Simulation summary

r²SCAN+rVV10 run on shorted metal-ferroelectric-metal structure of Pca2_1 Hf0.5Zr0.5O2(111) with Ru(0001) as top and bottom electrodes, 6 cation planes thick, ordered alloy, hcp Ru strained to fit the film, abrupt single-domain model, polarization counted from cubic fluorite, with Zr in place of all the outermost cations at its top interface, polarized away from the top interface, at the interface that the polarization points toward (remark: not checked against measurements) finished: surface density of contacts between the film's Hf and the electrode's Ru = 13.3 per nm², min. contact length (film Hf to electrode Ru) = 2.99 Å, average Hf(film)–Ru(electrode) bond length = 3.29 Å